DFT results

rev-vdW-DF2 gives the reaction CH3C(CH2)CC(CH2)CH3* → CH3C(CH)CC(CH2)CH3* + H* on Ru(10-11) a d_TS(C-H), breaking bond of 1.58 Å, an imaginary frequency of the transition state (magnitude, rigid slab) of 833 1/cm, a Bader charge on the adsorbate in the transition state (net) of -0.76 e and a ZPE correction to the forward barrier of -0.11 eV.
TASK on r2SCAN+rVV10 geometries gives a ferroelectric o-phase (Pca21) Hf₀.₅Zr₀.₅O₂ (001) layer between two grounded Au (111) contacts (single-domain ordered-alloy film of 8 cation layers, abrupt interfaces, fcc-Au coherently strained to the film, cubic fluorite as the polarization reference) (remark: not checked against measurements; an electrode reconstructed) a through-thickness electric field in the film (positive along P, negative against it) of -0.2 MV/cm.
vdW-DF2 predicts that GaEt3 adsorbed on TiN(111), with a full layer of O in the places of the next N, and H on one O in three (adsorbed as the whole molecule, 1.08 per square nanometre) (remark: not checked against measurements; an idealized termination) has a ΔE_ads (negative means binding) of -0.86 eV.
ωB97M-V//ωB97X-D3(BJ) predicts that IrO₂Cl₂⁺ → IrOCl₂⁺ + O (gas phase) (remark: not checked against measurements; unsure, as CCSD(T) disagrees) has a dissociation energy at 0 K of 2.64 eV.
PW6B95-D3(BJ)//ωB97X-D3(BJ) (ωB97X-V for some structures) gives the reactant complex of the gas-phase oxidative addition Ru(cymene) + HCl → RuH(cymene)Cl (triplet; cymene: p-cymene) (remark: not checked against measurements) an enthalpy at 298 K with respect to the infinitely separated reactants of -44.6 kJ mol⁻¹.
ωB97M-V//ωB97X-D3(BJ) gives the gas-phase ion-pair formation e⁻ + MoCp2(NH2) → MoCp(NH2)⁺ + Cp⁻ + e⁻ (remark: not checked against measurements) a minimum energy thermochemically required for the reaction at 0 K of 7.74 eV.
r2SCAN ΔSCF on r2SCAN+rVV10 geometries gives an N atom (in C8H19MoN2; bonded to C and Mo; accepting an H bond from O; one of 2 alike) of the adsorbed product of the step O-Mo(NtBu)2(NMe2)* → O-MoH(NtBu)2* + MeN=CH2 (earlier: Mo(NtBu)2(NMe2)2 binds at O-H and loses NMe2 as HNMe2) on α-cristobalite SiO₂(101) with 4.9 Q³ silanols/nm² (θ = 0.61 nm⁻²) (remark: its lab check passed, but had no case like this; the product may have lower forms) a BE(N 1s) relative to E_vac of the surface prior to adsorption (single-line experimental calibration) of 402.92 eV.
r2SCAN meta-GGA gives an O atom (bonded to 1 In, 1 Ga and 1 Zn; 3.09 Å from the defect) at an O vacancy (charge 0; the missing O was bonded to 1 In, 2 Ga and 1 Zn; nearest metals Ga at 1.6 Å, In at 1.7 Å, Ga at 2.1 Å, Zn at 2.5 Å and Zn at 3.6 Å) in amorphous indium gallium zinc oxide with an atomic ratio of In:Ga:Zn = 1:2:1 (remark: such values missed their lab check; a learned potential made the glass) a ¹⁷O quadrupole coupling constant (C_Q) of 4.45 MHz and an asymmetry η_Q of the quadrupole coupling tensor of 0.71.
r2SCAN+rVV10 predicts that one H2 molecule in glassy Al₂SiO₅ (in the ring of 3 Al, 3 Si and 6 O forming one cell's limiting constriction, whose centre lies 1.74 Å from the nearest atom of the undistorted network, shortest contact 2.06 Å for H···O) (remark: not checked against measurements; a learned potential made the glass) has an E_TS − E_gas for permeation (TS: highest point of the easiest path through the glass, gas: free-gas reference state) of 0.86 eV, a diffusion activation energy E_D (maximum along the most favourable pathway through the glass, measured from the most stable site) of 0.93 eV and a zero-point contribution to the permeation barrier of 0.16 eV.
harmonic transition-state theory on optB88-vdW//rev-vdW-DF2 gives the loss of one H atom from adsorbed CH₂NHC to the Ni(111) surface, leaving CHNHC* and H* (remark: the same calculation in rev-vdW-DF2 missed its lab check on barriers) a log10 of the forward rate coefficient in s⁻¹ at 200 °C of 5.9, a log10 of the forward rate coefficient in s⁻¹ at 300 °C of 7.2, a log10 of the forward rate coefficient in s⁻¹ at 400 °C of 8.2 and a lg(k_rev/s⁻¹) at 300 °C, site-normalised, unit coverages of 7.7.
harmonic transition-state theory on RPBE//rev-vdW-DF2 gives the reaction SiH3SiH2SiH2* → SiH3SiH2* + SiH2* on Ni-terminated δ-Ni2Si(100) (axes b < a < c) (remark: an adsorbate has partly split; only an estimate, as no saddle converged) a log10 of the forward rate coefficient in s⁻¹ at 200 °C of 5.5, a log10 of the forward rate coefficient in s⁻¹ at 300 °C of 6.9 and a log10 of the forward rate coefficient in s⁻¹ at 400 °C of 7.9.
a mean-field microkinetic model on rev-vdW-DF2 (worse than guessing on published processes) predicts that thermal ALD of MoSi2 on Si-terminated tetragonal MoSi2(112) from MoH2Cp2, then SiH4, then H2 (doses: 10 Pa for 2 s then 100 Pa for 10 s then 100 Pa for 10 s, with 5 s purges) (remark: this model missed its lab check; growth from the precursor alone may be false; the model has no sink for the precursor's carbon, so any that stays limits growth; saturation is unsure, as dense layers rebuild the surface; no growth of MoSi2; that may be false, as this functional puts deposition too far uphill) has a net areal density of Mo atoms added per cycle at 100 °C of 0.00 atoms/nm² and a net areal density of Si atoms added per cycle at 100 °C of 0.00 atoms/nm².